At the DFT (PBEsol) level, cubic TiC (uniaxial ε_[111] = +2%, ε$_⊥$ = 0) (remark: without LO-TO splitting) shows a highest phonon wavenumber at q = 0 (without LO–TO splitting) of 535 cm⁻¹.
At the vdW-DF level, HfO$_2$ in Pca2$_1$ (uniaxial ε_[010] = -3%, ε$_⊥$ = 0) shows an E$_{strained}$ − E$_{unstrained}$ of 12.14 meV atom⁻¹ and a σ (uniaxial, tension positive) of -11.01 GPa.
At the MACE-MPA-0 (machine-learned potential) level, Ca$_2$PF in Pmmn (under biaxial strain of +1% in the (001) plane) shows a volume per atom of 21.7 Å3/atom.
According to GFN1-xTB (tight binding), PbTe in P6$_3$/mmc (under biaxial strain of +2.4% in the (11-20) plane) has an E$_{strained}$ − E$_{unstrained}$ of 10.54 meV atom⁻¹ and an average in-plane stress (tensile positive) of 2.458 GPa.
At the DFT (PBEsol) level, Mg6SeTe5 in R3 shows an effective mass of electrons of 0.18 m_e.
At the HSE06 hybrid DFT level, beta-ZrSi in Cmcm (under biaxial strain of +3% in the (010) plane) shows a lowest zone-center optical phonon frequency (negative if imaginary) of 137.2 cm⁻¹.
At the rev-vdW-DF2 level, Sc$_3$InO in Pmmm shows a volume per atom of 17.8 Å3/atom.
At the HISS level, Zr$_2$CuAl$_2$ in P4/mbm (lattice fixed to that of Zr$_2$AuAl$_2$) shows a DOS near E$_F$ (about ±0.2 eV) of 0.332 states/eV per atom.
At the HISS level, LaYCu$_2$ in Amm2 (lattice fixed to that of LaYPd$_2$) shows a computed electronic band gap of 0.00 eV.
According to PBEsol+DMFT, PdNiO$_2$ in R-3m (under biaxial strain of -1% in the (0001) plane) has a largest screened d-shell local moment in the paramagnetic phase of 1.033 μ_B, a maximum instantaneous local moment of a d shell of 1.516 μ_B and a quasiparticle mass renormalization of 2.939.
At the r2SCAN meta-GGA level, La$_2$FeZnO$_6$ in R-3 (at a pressure of 5 GPa) (remark: doubtful; without LO-TO splitting) shows a highest phonon wavenumber at q = 0 (without LO–TO splitting) of 674 cm⁻¹.
At the r2SCAN meta-GGA level, KCdSbCl$_6$ in P312 (under biaxial strain of -3% in the (0001) plane) shows a volume per atom of 30.6 Å3/atom.